First-principles data

We ran PBEsol on HSE06 geometries on a substitutional nickel atom (Ni_{Si}) in diamond cubic silicon (charge -2, spin 1, about C3v symmetry, nucleus: Si with 1 Ni at 2.26 Å and 3 Si at 2.33 to 2.34 Å, 2.26 Å from the atom with the most spin) (remark: rough, as it's sensitive to the k-mesh; the isotropic part lacks core polarization) and found that its ²⁹Si isotropic hyperfine coupling constant is -2.44 MHz and its ²⁹Si anisotropic hyperfine parameter b (with A∥ = a + 2b) is -1.85 MHz.